## OH-covered monoclinic HfO$_2$($\bar{1}$11) (2.3 terminal OH nm⁻², 2.3 bridging OH nm⁻²), band of the Hf-Cl stretch of Cl bonded to Hf (mixed with the skeletal bend at Hf bonded to three Cl and three O; skeletal bend at Hf bonded to Cl and six O; one mode per cell) at the reacting site before the step O-H* + O-HfCl3* → (O)2HfCl2* + HCl (earlier: HfCl4 binds at O-H and loses Cl as HCl), A$_{cell}$ = 1.3 nm²
PBEsol results
mean length of the stretching bonds: 2.345 Å

## α-quartz SiO2(0001) with 9.7 geminal silanols per nm², band of the Si-O stretch of OH bonded to Si (the higher in wavenumber of 2 such; one mode per cell), 1.4 nm² cell
PBEsol results
mean length of the stretching bonds: 1.628 Å

## clean Si(111)-2×2 with adatoms, band of the symmetric Si-H stretch of SiH3 bonded to Si (one mode per cell) at the reacting site after the step SiH4(g) → SiH3* + H* (at an adatom and the nearest rest atom (bare Si and bare Si)), A$_{cell}$ = 1.5 nm²
PBEsol results
remark: the product may have lower forms
mean length of the stretching bonds: 1.501 Å

## (OH + H)/Ge(100)-(2×1) with one pair on every dimer and all pairs oriented alike along the row, band of the O-H stretch of OH bonded to Ge and Hf (one mode per cell) at the reacting site after the step O-H* + HfCl4 → O-HfCl3* + HCl, A$_{cell}$ = 1.3 nm²
r2SCAN+rVV10 results
remark: the product may have lower forms
mean length of the stretching bonds: 0.972 Å
Cartesian force constant between the bond's two atoms (along the bond): 44.9 eV/Å²

## hydroxylated α-Al$_2$O$_3$(0001) (15.3 bridging OH/nm²), band of the O-H stretch of OH bonded to two Al (5 modes per cell) at the reacting site after the step O-H* + HfI4 → O-HfI3* + HI, A$_{cell}$ = 1.4 nm²
rev-vdW-DF2 results
remark: the product may have lower forms
mean length of the stretching bonds: 0.974 Å

## bare β-Si3N4(0001), band of the symmetric Si-N stretch of N bonded to Hf and two Si (mixed with the skeletal bend at Si bonded to Cl, Hf and three N; one mode per cell) at the reacting site after the step HfCl4 → HfCl3* + Cl*, 1.5 nm² cell
rev-vdW-DF2 results
remark: the product may have lower forms
mean length of the stretching bonds: 1.738 Å

## Pt(111), with a quarter layer of O in fcc hollows (2×2), band of the symmetric Pt-O stretch of O bonded to three Pt (4 modes per cell), A$_{cell}$ = 1.1 nm²
PBEsol results
mean length of the stretching bonds: 2.020 Å

## NH$_2$/H-terminated AlN(10$\bar{1}$0) (one NH$_2$ on each surface Al, one H on each surface N), band of the C-H stretch of CH3 bonded to N (the highest in wavenumber of 3 such; one mode per cell) at the reacting site after the step N-H* + Hf(NEtMe)4 → N-Hf(NEtMe)3* + HNEtMe, A$_{cell}$ = 0.9 nm²
PBEsol results
remark: the product may have lower forms
mean length of the stretching bonds: 1.100 Å